formula & case & theory & remark & result \\
\hline
perovskite (CaTiO₃)_8 containing 1 substitutional Ge at Ti positions & P-1 phase, no external stress, a ≤ b ≤ c in pseudocubic notation & PBEsol on r2SCAN+rVV10 geometries & not checked against measurements & avg. Ge Born effective charge (BEC, aa component) 5.19 e; mean Born effective charge Z*bb of Ge 5.13 e; mean Born effective charge Z*cc of Ge 5.24 e; avg. O Born effective charge (BEC, aa component) -3.02 e; mean Born effective charge Z*bb of O -3.03 e; mean Born effective charge Z*cc of O -3.02 e \\
anatase cell of 8 TiO₂ units with 4 of its titanium atoms replaced by germanium & single quasirandom supercell with P2221 symmetry at zero stress, a ≤ b along the ideal anatase axes & PBEsol on r2SCAN+rVV10 geometries & not checked against measurements & avg. Ge Born effective charge (BEC, aa component) 4.58 e; mean Born effective charge Z*bb of Ge 4.58 e; mean Born effective charge Z*cc of Ge 4.50 e; avg. Ti Born effective charge (BEC, aa component) 5.74 e; mean Born effective charge Z*bb of Ti 5.74 e; mean Born effective charge Z*cc of Ti 4.99 e \\